Simulation summary

Compound & Symmetry & System & Theory & Remark & Result \\
\hline
clean Cu(110) surface & - & surface Cu atom (bonded to 7 Cu, and to N of the adsorbate; 0.1 Å above the adsorbate-free surface's top heavy atom; one of 3 alike) beside the adsorbed product of the step N2H4 → NHNH2* + H* (N2H4 dissociates at a bond to H), coverage = 0.93/nm2 & PBEsol ΔSCF on r²SCAN+rVV10 geometries & the product may have lower forms & binding energy of the Cu 2p3/2 photoemission line (zero at the Fermi level, calibrated using one measured line) 932.43 eV; Cu 2p3/2 binding energy shift relative to the substrate peak -0.38 eV \\
the transition state for diffusion of O into the Si-terminated tetragonal MoSi2(112) surface & - & the most weakly bound atom of an adsorbed layer of 9.7 O atoms/nm² (8 per cell), with the others left on the surface, between its most stable site on the surface and that up to 2.15 Å deep & rev-vdW-DF2 & the layer reconstructs the surface, and other reconstructions may be lower & vertical position of O above the clean surface's outermost atoms 0.56 angstrom; distance between O and the closest Si atom 1.64 angstrom; distance between O and the closest Mo atom 2.20 angstrom; d(O–O) to the nearest other atom of the adlayer 2.54 angstrom; partial charge on O from Bader analysis -1.51 e \\
tetragonal (P42/nmc) HfO2 with Y on 6.25% of the cation sites and Mo on 3.12% of the cation sites & - & stress-free, one quasi-random Hf29Y2MoO64 cell & DFT (PBEsol) & the same calculation in r2SCAN+rVV10 missed its lab check; the tetragonal cell has distorted in this method & energy referenced to the polar Pca21 structure 33.3 meV per formula unit \\
interstitial O atom close to the interface of a-Al$_{2}$O$_{3}$ with bixbyite-type In$_{2}$O$_{3}$(001) & - & 2.7 Å into the amorphous Al2O3 from interface 2, bonded to 1 Al + 1 In + 1 O at charge +2, bonded to 3 Al at charge -2, Fermi level at the VBM of bixbyite In2O3, against O2 molecules & HSE06 hybrid DFT & one site in one model; its depth differs with its charge; not checked against measurements & formation energy, charge state +1 -0.17 eV \\
vanadium aluminium carbide & P6$_{3}$/mmc, no. 194 & substitutional Bi on the vanadium site ($\mathrm{Bi_{V}}$) & PBEsol on r²SCAN geometries & not checked against measurements & Bi impurity formation energy, referenced to bulk Bi and bulk V 6.32 eV \\
(2×1)-reconstructed Ge(100) surface with one OH/H pair on every dimer and all OH on the same side of the row & - & etch step (*Ge)2(*GeH)Ge(OH) + HF(g) → (*Ge)(*GeH)GeF(OH) + *GeH (HF breaking the Ge-Ge back bond), the Ge atom with initial neighbours O 1.80 Å, Ge 2.44 Å, Ge 2.45 Å, Ge 2.52 Å, cleaving its 2.44 Å bond, 1.28 nm² slab cell & RPBE//r²SCAN+rVV10 & not checked against measurements & ΔE$_{ads}$ prior to reaction (< 0 when bound) -0.45 eV; ΔE$_{rxn}$ from isolated reactants to product 0.37 eV \\
amorphous InGaZnO4 & - & O atom (bonded to 1 In and 1 Ga; to 2 In and 1 Ga without the defect; 1.67 Å from the defect) at interstitial H (charge +1; as a hydroxyl; nearest metals Ga at 2.5 Å, Ga at 2.5 Å, In at 2.8 Å, In at 2.8 Å and Ga at 3.2 Å) & HSE06 on r²SCAN geometries & such values missed their lab check; a learned potential made the glass; includes a lasting rearrangement of the glass; the sign means little, as η is near 1 & C_Q (e²qQ/h) of ¹⁷O 5.54 MHz \\
wurtzite gallium mononitride & P6$_{3}$mc, no. 186 & Sc–F complex ($\mathrm{Sc_{Ga}}$–$\mathrm{F_{N}}$), net spin moment: 0 μB for charge +2, 1 μB for charge +1 & DD-r²SCAN & one charge is never the lowest (negative U) & trap level E$_{t}$ − E$_{v}$ (+1/+2) 2.91 eV; trap depth E$_{c}$ − E$_{t}$ (+1/+2) 0.79 eV \\
surface-hydroxylated m-HfO$_{2}$(001) (7.6 OH_br/nm²) & - & C atom (in C11H24HfN3; bonded to 3 H and N; C-N 1.46 Å; one of 4 alike) of reacted HfCp(NMe2)3 (turned into C11H24HfN3 (with H from the slab, on Hf and O)), coverage = 0.95/nm2 & PBEsol ΔSCF on r²SCAN+rVV10 geometries & its lab check passed, but had no case like this; other products may be lower & binding energy E$_{b}$ of the carbon 1s level with respect to the vacuum level of the surface without adsorbates (calibrated to one measured line) 290.89 eV \\
α-cristobalite SiO2(101) with 4.9 single silanols per nm² & - & band of the O-H stretch of OH bonded to Si (2 modes per cell) at the reacting site after the step O-HfBr3* + H2O → O-HfBr2(OH)* + HBr (earlier: HfBr4 binds at O-H and loses Br as HBr), 1.6 nm² cell & r²SCAN+rVV10 & the product may have lower forms & average length of the stretching bonds 0.963 angstrom; k$_{∥}$ (Cartesian, interatomic, along the bond) 49.3 eV/Å² \\
[Hf(C$_{6}$H$_{4}$NO$_{2}$)(OH)$_{3}$(H$_{2}$O)$_{2}$] (solvent: water) & - & capped octahedral, singlet, ligand bound by 1 carboxyl O and 1 ring N; ligand, in any protonation state: picolinate & B3LYP-D4/C-PCM with no outer waters & - & d(Hf–O_carboxyl) 2.205 angstrom; Hf-N(ring) coordination bond length 2.422 angstrom; shortest Hf–O(hydroxide) distance 2.036 angstrom; longest Hf–O(hydroxo) distance 2.045 angstrom; length of the shortest Hf–OH₂ bond 2.356 angstrom; maximum Hf–O(water) bond length 2.368 angstrom \\
ordered ZnSe0.25S0.75 & #215 & potassium at the zinc position, chemically ordered alloy & r2SCAN meta-GGA & - & d$_{NN}$(K–S) at q = 0 2.80 angstrom; off-center distance of the K dopant, charge state 0 0.33 angstrom \\
antipolar Pbca-HfO$_{2}$ with 6.25% of the host cations replaced by scandium and 1.56% of the oxygen sites left vacant to compensate & - & epitaxially strained to the (111) plane of the polar phase at +3% biaxial strain, in its own lowest-energy orientation, single Hf$_{30}$Sc$_{2}$O$_{63}$ SQS & r²SCAN+rVV10 & - & average effective coordination number of Sc 6.2; mean Sc bond length 2.165 angstrom; average effective coordination number of Hf 6.7; mean Hf bond length 2.149 angstrom; average effective coordination number of O 3.4; mean O bond length 2.150 angstrom \\
4H-carborundum & - & Ga–Ga complex ($\mathrm{Ga_{Si}}$–$\mathrm{Ga_{Si}}$), 4H polytype, charge 0, on the Si site with 4 C at 1.89 to 1.90 Å, atom: C with 3 Si at 1.85 to 1.86 Å and 1 Ga at 1.98 Å, 2.0 Å from the defect & r2SCAN meta-GGA & the ground state's spin is unsure & C Bader charge q (ground state) -2.51 e; shift in the QTAIM atomic charge of C from its value in the defect-free crystal 0.26 e \\
interstitial In near the interface of amorphous HfO2 on amorphous InGaZn4O7 & - & 6.0 Å into the amorphous HfO2 from interface 1, bonded to 6 O at charge +3, bonded to 1 Hf + 3 O at charge +1 & TASK & one site in one model; not converged with the cell's size; the same calculation in HSE06 missed its lab check & effective U for charge state +2 -0.95 eV \\
Al(C$_{2}$H$_{5}$)$_{3}$(ads) → Al(C$_{2}$H$_{5}$)$_{2}$(ads) + C$_{2}$H$_{5}$(ads) on the Al-terminated (110) surface of Al$_{3}$Ti at a C$_{2}$H$_{5}$ precoverage of 5.0 nm⁻² & - & slab area 1.4 × 10⁻¹⁴ cm² per cell & r²SCAN+rVV10//rev-vdW-DF2 & the same calculation in rev-vdW-DF2 missed its lab check on clean surfaces' barriers; the layer rearranges into a higher form than its reference, and a lower one may exist; further bonds break past the saddle & energy of the activated complex relative to the reactant in the gas phase 0.31 eV \\
cleavage of Si$_{3}$H$_{8}$* into SiH$_{3}$SiH$_{2}$SiH$_{2}$* and H* on NiSi(111) with Ni/Si termination and 1.9 preadsorbed Cp per nm² & - & slab area 1.54 × 10⁻¹⁴ cm² per cell & rev-vdW-DF2 & getting through the layer probably has a higher barrier & Si-H bond length in the transition state (breaking bond) 2.01 angstrom; imaginary frequency of the transition state (magnitude, rigid slab) 444 cm^-1; Bader charge on the adsorbate in the transition state (net) -0.25 e; E$_{ZPE}$(TS) − E$_{ZPE}$(IS) -0.08 eV \\
the reaction Ni(acac)2(g) → Ni(s) + 5/2 C2H4(g) + 4 CO(g) + CH4(g) & - & acac: acetylacetonate & rev-vdW-DF2 & this method missed its lab check, putting depositions too far uphill & reaction energy from total electronic energies 5.74 eV; ΔG$_{rxn}$ (200 °C, each gas at 1 bar) 0.29 eV; ΔG$_{rxn}$ (300 °C, each gas at 1 bar) -0.73 eV; ΔG$_{rxn}$ (400 °C, each gas at 1 bar) -1.74 eV \\
zinc-blende gallium monoarsenide & - & substitutional Rh on the Ga site ($\mathrm{Rh_{Ga}}$), net spin moment: 2 μB for charge 0, 3 μB for charge -1 & DD-r²SCAN & the spin is unsure; such values missed their lab check & E$_{em}$^vert (e⁻ capture, initial q = 0) 0.53 eV; E$_{abs}$ for electron photoemission to the conduction band from q = -1 (vertical) 0.80 eV; classical (Franck-Condon) emission energy for radiative hole capture at charge -1 0.55 eV; vertical excitation energy from the VBM to the defect level, initial charge state 0 0.82 eV \\
wz-ZnO with a cation-site Be concentration of 25% & - & ε = 0% (biaxial), (0001) film, Zn$_{36}$Be$_{12}$O$_{48}$ SQS supercell, collective wurtzite-to-wurtzite inversion via the layered-hexagonal geometry & r2SCAN meta-GGA & the same calculation in r2SCAN+rVV10 missed its lab check; real films switch at far lower fields & ideal coercive field from the steepest point of the switching energy profile, forward 29.0 MV/cm; E$_{c}$,int from the path's maximum slope, backward direction 30.5 MV/cm \\
the transition state of the gas-phase silylation Cu(acac)2 + SiHCl3 → Cu(SiCl3)(acac) + Hacac & - & doublet path; Hacac: acetylacetone (enol), acac: acetylacetonate & ωB97X-D3(BJ) & - & interatomic distance R(Cu-O) of the cleaving bond 1.93 angstrom; Mayer bond order of the breaking Cu–O bond 0.63; interatomic distance R(H-Si) of the cleaving bond 1.76 angstrom; Mayer bond order of the breaking H–Si bond 0.42; interatomic distance R(Cu-Si) of the incipient bond 2.53 angstrom; Mayer bond order of the forming Cu-Si bond 0.47 \\
hydrogen interstitial near the heterointerface of an amorphous Y$_{2}$O$_{3}$ film on amorphous SiO$_{2}$ & - & depth of 3.7 Å in amorphous Y$_{2}$O$_{3}$ from interface 1, 1 O neighbor(s) in charge state +1, 3 Y neighbor(s) in charge state -1 & TASK & one site in one model; includes a wider rearrangement of the stack; the H stays a proton, with its electrons on the stack's own atoms; its depth differs with its charge; the same calculation in HSE06 missed its lab check & effective U for charge state 0 -3.20 eV \\
layered hexagonal phase of ZnO containing sodium at 25% and aluminum at 25% of the cation sites, constrained to stay flat & - & zero stress, one Zn$_{24}$Na$_{12}$Al$_{12}$O$_{48}$ special quasirandom structure (SQS) & r²SCAN+rVV10 & - & average effective coordination number of O 3.7; mean O bond length 1.962 angstrom \\
SiO$_{2}$/4H-SiC(1$\bar{1}$00) interface & - & Si atom (bonded to 4 O at 1.59 to 1.77 Å; 3.9 Å from the defect's centre; 3.0 Å into the amorphous SiO2 from the interface) at an O vacancy (charge +2; 4.6 Å into the amorphous SiO2 from the interface) in a stack & PBEsol ΔSCF on HSE06 geometries & atoms' shifts narrowly missed their lab check; one small model of the interface; atoms move off their sites; the frozen core made Si's shifts 12% too large in test molecules; includes this model's interface dipole & core-hole relaxation contribution to the Si 2p chemical shift vs. the defect-free 4H-SiC interior average 1.25 eV \\
Ga replacing Si near the interface of an amorphous SiO$_{2}$ layer on amorphous InGaZnO$_{4}$ & - & at a depth of 5.7 Å in amorphous SiO$_{2}$ from interface 2, 4-fold coordinated by O & r2SCAN meta-GGA & one site in one model; shallow levels aren't counted & thermodynamically stable charge state with E$_{F}$ at the valence band maximum of amorphous InGaZnO$_{4}$ 1 e; q(E$_{F}$ = E$_{CBM}$), a-InGaZnO$_{4}$ -1 e \\
BiSbTe$_{3}$ & P2/m, no. 10 & substitutional Ti on the Bi site ($\mathrm{Ti_{Bi}}$), alloy with ordered site occupancies, growth conditions best suited to forming the defect, μ_Ti − μ_Ti(elemental) = -2.07 eV, μ_Bi − μ_Bi(elemental) = -0.34 eV & r²SCAN+rVV10 with HSE06 band edges & an unsure finite-size correction; not checked against measurements & ΔE$_{f}$(q = +1) with the Fermi energy at the VBM 0.26 eV; ΔE$_{f}$(q = 0) with the Fermi energy at the VBM 0.62 eV; ΔE$_{f}$(q = -1) with the Fermi energy at the VBM 1.27 eV; energy of defect formation with the Fermi level at the gap centre 0.56 eV \\
the aqueous cleavage of the Si-C bond of Si(OH)3-CH3 (a cluster model of a low-k organosilicate) by HF2⁻ & - & 1 further explicit water, etchant at 1 mol/L, associative path & DLPNO-CCSD(T)/CBS//B3LYP-D4 plus ωB97M-V/SMD solvation & this method missed its lab check; B3LYP-D4 and ωB97M-V disagree, so the saddle may be misplaced; with so few waters the barrier may be far off & largest free energy barrier at 25 °C measured from the reactants or any preceding minimum 152.3 kJ mol⁻¹; log10 k (Eyring, per bond, k in s⁻¹, 25 °C, 1 M etchant) -13.9 \\
α-AlF$_{3}$(01$\bar{1}$2) + 1 AlF$_{3}$ & - & reaction Al* + F* + NH3(g) → Al(NH2)* + HF(g) at the added Al atom (originally bonded to 5 F), periodic surface cell, 1.92 nm² in area & ωB97M-V//r²SCAN+rVV10 & not checked against measurements & ΔE$_{uptake}$ of the ligand 0.31 eV \\
beta-trisilicon tetranitride & - & C–C complex ($\mathrm{C_{Si}}$–$\mathrm{C_{Si}}$), spin magnetic moments of 0 and 1 μB in charge states 0 and -1, respectively, metastable in charge state 0 & HISS & one charge is never the lowest (negative U); the pair isn't bound at some charges; such values missed their lab check & E$_{em}$^vert (e⁻ capture, initial q = 0) 2.34 eV; E$_{abs}$ for electron photoemission to the conduction band from q = -1 (vertical) 4.34 eV; classical (Franck-Condon) emission energy for radiative hole capture at charge -1 2.28 eV; vertical excitation energy from the VBM to the defect level, initial charge state 0 4.29 eV \\
monolayer SnS2 on a polar monolayer of α-In2Se3-type Ga2Se3 & - & 1×1 on 1×1 cells, the polar layer strained to fit, the polar layer's dipole towards SnS2, which lies on its fourfold side & HSE06 on r²SCAN+rVV10 geometries & not checked against measurements; rough, as the gap is nearly or fully closed & calculated bandgap energy 0.0 eV \\
hydroxylated β-Ga$_{2}$O$_{3}$(010) surface with 5.8 terminal and 5.8 bridging OH groups per nm² & - & Ga atom (in C4H10GaO3; bonded to 2 C, and to 2 O of the surface) of the adsorbed product of the step O-GaEt2* + O3 → O-GaEt(CH2CH2-OOOH)* (earlier: GaEt3 binds at O-H and loses Et as C2H6), coverage = 0.73/nm2 & r²SCAN ΔSCF on r²SCAN+rVV10 geometries & its lab check passed, but had no case like this; its calibration, in a metal, may not carry over; the product may have lower forms & binding energy E$_{b}$ of the gallium 2p3/2 level with respect to the vacuum level of the surface without adsorbates (calibrated to one measured line) 1122.04 eV \\
gaseous ScH(vinyl)2 & - & name: hydridodivinylscandium & G0W0@ωB97X-D3(BJ)//ωB97X-D3(BJ) & not checked against measurements & binding energy of occupied level 7, counted from the highest, with levels of like energy grouped 16.0 eV; binding energy of occupied level 8, counted from the highest, with levels of like energy grouped 19.0 eV; binding energy of occupied level 9, counted from the highest, with levels of like energy grouped 24.3 eV; binding energy of occupied level 10, counted from the highest, with levels of like energy grouped 38.5 eV \\